Computed values

Compound  Space group  Case  Method  Remark  Result
conversion of surface-bound CH3CH2I to surface-bound C2H5 and one I adatom on Mo(110) with acac preadsorbed at an areal density of 2.3 nm⁻²  -  1.75 nm² cell, acac: acetylacetonate  optB88-vdW//rev-vdW-DF2  the same calculation in rev-vdW-DF2 missed its lab check on clean surfaces' barriers; the layer has a lower arrangement that the search missed; the clean surface's cell may differ in width  change in transition-state energy from the clean surface, with both energies relative to the gas 0.78 eV
Ta(110) with a terrace Cl coverage of 0.8 nm⁻²  -  etch step *TaCl + *Cl → TaCl2(g) (the Ta is an adatom, and takes Cl from the terrace), lateral cell area of 1.23 nm²  r2SCAN+rVV10  -  TS Bader partial charge on the reacting Ta atom 0.24 e; TS Bader partial charge on the reacting Cl atom -0.77 e
OH-terminated α-Al2O3(0001) with 15.3 bridging OH nm⁻²  -  band of the antisymmetric Al-O stretch of O bonded to two Al and Hf (mixed with the skeletal bend at Al bonded to six O; antisymmetric Al-O stretch of OH bonded to two Al; one mode per cell) at the reacting site after the step O-H* + Hf(OMe)4 → O-Hf(OMe)3* + MeOH, lateral cell size 1.4 nm²  rev-vdW-DF2  not checked against measurements; the product may have lower forms; less sure, as it couples to atoms that were held  infrared band strength per cell for out-of-plane polarisation 50 km/mol
α-cristobalite SiO2(101) surface with 2.4 OSi(CH3)3 and 2.4 OH groups per nm²  -  surface C atom (bonded to 3 H, and to S of the adsorbate; 1.2 Å below the adsorbate-free surface's top heavy atom) beside reacted atomic S (turned into CH3S (with CH3 from the slab, on Si)), adsorbate coverage of 0.61 per nm²  PBEsol ΔSCF on r2SCAN+rVV10 geometries  its lab check passed, but had no case like this; one of several forms of this termination; other products may be lower  C 1s core ionization energy (relative to the vacuum level of the surface with no adsorbate, calibrated using one experimental peak) 289.85 eV
vapor-phase conversion of TiBr4 and In(CH3)3 into Ti(CH3)Br3 and In(CH3)2Br by exchange of ligands  -  -  ωB97X-D3(BJ)  -  S(products) − S(reactants) at 298 K and 1 bar 8.5 J/(mol K); ΣZPE(products) − ΣZPE(reactants) 0.7 kJ/mol
wurtzite AlN  P63mc  Ir on Al's site, charge -1, spin 3/2, about C3v symmetry, nucleus: N with 3 Al at 1.84 Å and 1 Ir at 2.10 Å, 2.1 Å from the atom with the most spin  HSE  -  Np↑ − Np↓ in the atom's PAW sphere 0.067 electrons
hydroxylated m-HfO2(-111) with 2.3 terminal and 2.3 bridging OH groups per nm²  -  loss peak (mostly the O-H stretch of OH bonded to Hf) in the infrared difference spectrum (after less before, reacting groups only, field normal to the surface, 20 cm-1 line width) of the step O-H* + SiCl4 → O-SiCl3* + HCl, lateral cell size 1.3 nm²  r2SCAN+rVV10  such values missed their lab check in r2SCAN+rVV10; the product may have lower forms  ν̃_harm 3809 cm-1
hydroxylated m-ZrO2(001) surface at a bridging OH coverage of 7.5 nm⁻²  -  band of the symmetric Si-C stretch of CH3 bonded to Si (one mode per cell) at the reacting site after the step O-H* + SiMe3(NMe2) → O-SiMe3* + HNMe2, lateral cell size 1.1 nm²  GGA-PBEsol  the product may have lower forms  bond length averaged over the stretching bonds 1.872 Å
the product complex of the gas-phase ligand exchange Sb(N(CH3)2)3 + BH3 → SbH(N(CH3)2)2 + BH2N(CH3)2  -  singlet  ωB97X-D3(BJ)  -  entropy minus the summed entropies of the isolated reactants, all at 1 bar and 298 K -178.9 J/(mol K); r(N–B) for the extra bond linking the two reactants 1.62 Å; MBO(N–B) for the additional bond between reactants 1 and 2 0.71; Hirshfeld charge of the first reactant fragment 0.25 e
amorphous HfO2 sandwiched between Ti3AlC(001) electrodes  -  O atom (bonded to 1 Ti at 1.98 Å and 2 Hf at 2.02 to 2.06 Å; 4.1 Å from the defect's centre; 2.0 Å into the amorphous HfO2 from the electrode's outer plane) at O on C's site (2.0 Å into the electrode from the electrode's outer plane) in a stack  r2SCAN ΔSCF  atoms' shifts narrowly missed their lab check; one small model of the interface; the stack's own moments are left out  O 1s core-level shift relative to the same atom in the defect-free structure 0.07 eV
a shorted capacitor of wurtzite Al0.67Sc0.33N (0001) between Ti-ended TiN(111) electrodes  -  8 cation planes thick, ordered alloy with zigzag chains of the rarer cation, rock-salt TiN strained to fit the film, abrupt single-domain model, with W in place of the metal of the electrode's first plane at its top interface, polarized toward the top interface  RPBE on r2SCAN+rVV10 geometries  not checked against measurements; the electrode is strained by up to 5.6%; an electrode reconstructed  top-interface electron barrier change from the unmodified interface -0.33 eV
β-trisilicon tetranitride  -  carbon substituting for silicon, net magnetization 1 μB (q = -1), 0 μB (q = -2)  DD-r2SCAN  one charge is never the lowest (negative U); such values missed their lab check  vertical emission energy for radiative electron capture at charge state -1 0.29 eV; optical ionization energy (vertical) for electron detrapping from charge -2 4.19 eV; vertical optical emission energy, defect to valence band, charge -2 before capture 2.76 eV; Franck-Condon photoionization energy for hole release from charge -1 6.66 eV
clean Si0.5Ge0.5(100)-p(2×2) surface with buckled dimers  -  recoil ejection of Si from the surface, kick along the outward normal to the Si atom, which has 3 Si-Ge and 1 Si-Si bonds to the surface and lies 1.55 Å below the highest atom, 1.22 nm² cell at 0 K, one trajectory after a recoil of 9.686 eV  r2SCAN molecular dynamics  -  outward normal displacement of Si at t = 61.34 fs 3.56 Å; outward normal displacement of Si at t = 75.01 fs 4.03 Å; outward normal displacement of Si at t = 94.04 fs 4.56 Å; outward normal displacement of Si at t = 116.33 fs 5.06 Å
SiH3SiHSiH3–H bond-breaking step Si3H8* → SiH3SiHSiH3* + H* on Ni-terminated δ-Ni2Si(100) (b < a < c) with 13.4 Si nm⁻² preadsorbed  -  simulation cell of 1.05 nm² in the surface plane  RPBE//rev-vdW-DF2  -  TS energy vs. gas-phase reactant 0.84 eV
amorphous In-Ga-Zn oxide (In:Ga:Zn = 4:1:1)  -  O atom (of those within 4 Å) whose 1s level changes most at an O vacancy (charge +2)  r²SCAN  such values missed their lab check; a learned potential made the glass; some sites include a lasting rearrangement of the glass  size of the quadrupole coupling C_Q of ¹⁷O, mean over the 5 sites where it's bonded to 3 In 5.14 MHz; size of the quadrupole coupling C_Q of ¹⁷O, mean over the 6 sites where it's bonded to 4 In 2.13 MHz; average absolute quadrupolar coupling constant C_Q of O-17, 4 sites bonded to 1 In, 1 Ga and 1 Zn 4.93 MHz
interstitial H near the interface of HfO2 on In-terminated InAs(001)  -  4.7 Å into the amorphous HfO2 from interface 2, the lower cation-terminated (001) face of InAs against HfO2, bonded to 1 O at charge +1, bonded to 2 Hf at charge -1  HSE  one site in one model; one charge is only metastable; this method missed its lab check; includes rebonding  ΔQ (+1/0) 9.3 amu^½ Å
low-density a-InGaZnO4 (ρ = 4.75 g/cm³)  -  nearest metal to an H on metal at an O vacancy holding one H (charge -1; with two electrons trapped on metals)  LAK ΔSCF on r2SCAN geometries  not checked against measurements; a learned potential made the glass; without the cell's charged background, about 0.2 eV higher per unit of positive charge; some sites may ionize in a larger cell; most sites are probably less stable than at charge +1  mean shift in Zn 2p core-electron binding energy (ΔCEBE) across 5 sites where the atom is zinc, measured from that element's average in the defect-free film -0.16 eV; lowest Zn 2p binding energy shift among 5 Zn sites with respect to the Zn average in the defect-free film -0.80 eV; ΔBE(Zn 2p) relative to the Zn mean in the defect-free film (max of 5 Zn sites) 0.27 eV
the reaction SiH4* → SiH3* + H* on Si-terminated IrSi(011) (axes b < a < c) precovered with 8.9 Cl per nm²  -  1.57 nm² cell  harmonic transition-state theory on r2SCAN+rVV10//rev-vdW-DF2  the same calculation in rev-vdW-DF2 missed its lab check on clean surfaces' barriers  lg(k_fwd/s⁻¹) at 200 °C 7.5; lg(k_fwd/s⁻¹) at 300 °C 7.9; lg(k_fwd/s⁻¹) at 400 °C 8.2; log10 kb (s⁻¹ per site, unit coverages) at 300 °C -7.2
phosphorus-substituted GaN in the layered hexagonal structure held planar, with 4.17% of anion sites occupied by P  -  fully relaxed Ga48P2N46 supercell  HSE06 on r2SCAN+rVV10 geometries  not checked against measurements  valence-band maximum relative to that of the wurtzite phase, aligned at the anions 0.26 eV; CBO with respect to the wurtzite phase (anion-aligned, positive if higher than in wurtzite) -0.10 eV
initially bare rutile GeO2(110), after adsorbing 5.6 HCl per nm²  -  1.07 nm² cell  r2SCAN+rVV10  sensitive to the slab's thickness  vacuum level shift relative to the unmodified surface, referenced to the electrostatic potential deep in the slab 0.05 eV
cubic diamond (carbon)  -  pair made of a native carbon interstitial and a substitutional beryllium dopant, spin-1/2 center with charge -1 and roughly C1 symmetry  r2SCAN on HSE06 geometries  this charge is never the stable one  combined contribution of all beryllium atoms to the net spin magnetisation 0.01 electrons; combined contribution of all carbon atoms to the net spin magnetisation 0.99 electrons
In2O3 (cubic, Ia-3) with 6.25% Pb occupancy of the In sublattice (1.9×10²¹ cm⁻³)  -  periodic dopant array (neutral), site among 6 O, lattice not relaxed for doping (undoped r2SCAN), site symmetry 2  r²SCAN  not checked against measurements; another form is close in energy, and other methods may prefer it  doping-induced linear strain coefficient β (ε = βN) 2.68 Å3; calculated strain-only band gap change ΔEg on doping -0.087 eV
non-crystalline In–Ga–Zn oxide with [In]:[Ga]:[Zn] = 2:3:1  -  O atom (bonded to 2 In, 1 Ga and 1 Zn; 3.08 Å from the defect) at an O vacancy (charge 0; the missing O was bonded to 1 In and 2 Ga; nearest metals In at 1.6 Å, Ga at 1.8 Å, Ga at 2.1 Å, In at 2.9 Å and In at 3.6 Å)  HSE06 on r2SCAN geometries  such values missed their lab check; a learned potential made the glass; the sign means little, as η is near 1  ¹⁷O quadrupole coupling constant (C_Q) 2.40 MHz
perovskite-type SrHfO3 in which germanium replaces 1 of the hafnium atoms in 8 formula units  -  fully optimized at 0 GPa, space group P-1, pseudocubic axes chosen so that a ≤ b ≤ c  LDA  the same calculation in r2SCAN+rVV10 missed its lab check; functionals give different space groups  soft-mode wavenumber along a 209 cm-1; soft-mode wavenumber along b 253 cm-1; ω_soft (E ∥ c) 206 cm-1; soft-mode dielectric strength normalised to the sum over all polar phonons (E ∥ a) 0.13; relative contribution of the soft mode to the lattice dielectric constant along b 0.11; ratio of the soft-mode dielectric strength to the ionic permittivity along c 0.10
cubic yttrium sesquioxide  -  pair made of zirconium substituting for yttrium and silicon substituting for yttrium, charge +1, spin 1/2, on the Y site with 6 O at a mean 2.28 Å and the Y site with 6 O at a mean 2.28 Å, about C1 symmetry, nucleus: Si with 4 O at 1.66 to 1.69 Å, part of the defect, 3.84 Å from the atom with the most spin  HSE  this charge is never the stable one; the isotropic part lacks core polarization  Fermi-contact hyperfine coupling a for silicon-29 -21.8 MHz; ²⁹Si anisotropic hyperfine parameter b (with A∥ = a + 2b) -0.87 MHz
Pca2₁ HfO2 with 6.25% In on cation sites, compensated by vacancies on 1.56% of O sites  -  (111) film, 0% biaxial strain, Hf30In2O63 SQS cell, homogeneous polarization switching via Pbcm with O crossing the cation planes  HSE06 on r2SCAN+rVV10 geometries  -  calculated band gap (at the transition state) 5.0 eV
the reaction MoO(OH)Cl2* + H* → MoOCl2* + H2O* on Si-terminated Mo5Si3(110)  -  -  RPBE//rev-vdW-DF2  this method puts whole depositions too far uphill; a bond is so stretched that an adsorbate may be little more than its pieces  ΔE_rxn (species adsorbed separately) 0.99 eV
O vacancy with added 2 H near the interface of amorphous Al2O3 on ZnO(11-20)  -  0.5 Å from interface 1 on the ZnO side  HSE  one site in one model; one charge is only metastable; this method missed its lab check  +2/+1 CTL relative to the ZnO VBM 5.32 eV; +2/0 CTL relative to the ZnO VBM 3.15 eV
pristine RuO2(110)  -  ordered monolayer of the sulfonic acid C4H10O3S (R-SO3H → RSO3* + H*, R = butyl, H* on a surface anion), coverage 5.1 molecules nm⁻², 2 per surface cell  optB88-vdW on rev-vdW-DF2 geometries  not checked against measurements; r2SCAN+rVV10's magnetism here may be an artefact; noisy by about 0.05 eV  work function of the bare surface 5.75 eV
conversion of surface-bound Al(CH3)3F and WF5 into surface-bound Al(CH3)2F and W(CH3)F5 on W(110)  -  -  harmonic transition-state theory on rev-vdW-DF2  this method missed its lab check on barriers; a bond is so stretched that an adsorbate may be little more than its pieces; a lower path, on which other bonds change too, may exist; the path's real top is probably higher; only an estimate, as no saddle converged; further bonds break past the saddle  log10 kb (s⁻¹ per site, unit coverages) at 300 °C 8.4
gallium dangling bond back-bonded to three nitrogen atoms near the interface of SiO2 on polar Al0.25Ga0.75N faces  -  0.6 Å into the Al0.25Ga0.75N from interface 1, the metal face, (0001), of Al0.25Ga0.75N against SiO2, total charge 0, reaction: among the atoms of Ga-H + HF, a step that breaks Ga-H and O-H and forms Al-F, Ga-O, Ga-O and H-H  r2SCAN+rVV10  one path at one site in one model; may include a change elsewhere in the stack; not checked against measurements  ΔE = E_final − E_initial 0.48 eV
wurtzite zinc monoxide  -  antimony substituting for zinc, total magnetic moment 0 μB for q = +3 and 1 μB for q = +2, metastable configuration at q = +3  r²SCAN  one charge is never the lowest (negative U); such barriers missed their lab check, and real ones can be far lower  ΔEb for hole capture, q = +2 (classical, from potential energy curves along the configuration coordinate) 0.09 eV